Formula; Symmetry; Case; Theory; Remark; Result; measured
tetragonal Al7La2Mg; P-4m2; Pb_{Al} center (site 2 of 5), 1 out of 28; WC; doubtful: it includes the strain energy of another functional's geometry; substitution energy 0.97 eV; -
monoclinic HgRbF2Br; P2_1/m; -; r2SCAN; -; volume 25.8 Å³ per atom; -
cubic AgTeF6; Fm-3m; (001) face, film thickness 8.6 Å; PET-MAD-S 1.6 (machine-learned potential); -; surface energy 0.14 J/m²; -
monoclinic In5ZnPd6; C2/m; (010) face, film thickness 13.7 Å; BEEF-vdW; -; work function 4.63 eV; -
rhombohedral SnPb3O6; R-3; As_{Sn} center, 1 out of 4; HSE06; -; "calculated widest gap near the Fermi level 1.143 eV; calculated gap between filled and empty levels 0.000 eV"; -
Mg2Cd4Se3Te3; Cm; Sb substituting for Mg (next to 3 Se and 1 Te), 1 in 6; mBEEF; doubtful: it includes the strain energy of another functional's geometry; substitution energy 3.69 eV; -
CrCuAl; P4/nmm; -; r²SCAN+SOC; -; density of states within about 0.4 eV of the Fermi level 0.412 states/eV per atom; -
trigonal ZrHf3S5Se3; P3m1; neutral V_{S} center (site 5 of 5), 36 atoms/cell; r²SCAN+D3(BJ); doubtful: the moment doesn't fit the electron count, so bands are partly filled on this k-mesh; "net spin moment of the cell 1.83 μB; largest spin moment on one atom 0.263 μB"; -
orthorhombic SnBaO3; Imma; Na_{Ba} center, 1 out of 6; optB86b-vdW; -; "calculated widest gap near the Fermi level 1.188 eV; calculated gap between filled and empty levels 0.000 eV"; undoped SnBaO3 (Pm-3m): band gap 3.0 eV
tetragonal HfCo2Si2; I4/mmm; In_{Hf} center, with 20% indium; LDA; -; density of states within about 0.4 eV of the Fermi level 0.580 states/eV per atom; -
tetragonal W3V3N4; P4mm; neutral v_{N} center (site 1 of 4), supercell size: 40 atoms, reference: pure elements; r²SCAN+SOC; doubtful: it includes the strain energy of another functional's geometry; formation energy 2.13 eV; -
cubic AlCo2Zr; Fm-3m; -; LDA; -; net magnetic moment 0.22 μB per atom; saturation moment per atom 0.152 μB (at 4.2 or 5 K)
orthorhombic Ru2SrGe2; Fddd; (001) face, film thickness 9.7 Å; r²SCAN+SOC; -; density of states within about 0.2 eV of the Fermi level 0.463 states/eV per atom; -
tetragonal AlNi; I4_1/amd; Cu_{Ni} center, 1 out of 18; r2SCAN; -; density of states within about 0.4 eV of the Fermi level 0.245 states/eV per atom; -
orthorhombic SnCa2O4; Pbam; (100) face, film thickness 14.3 Å; HSE06; -; ionization potential 6.56 eV; -
orthorhombic Fr5Br4I; Immm; (100) face, film thickness 7.9 Å; r2SCAN; -; calculated smallest direct gap 3.802 eV; -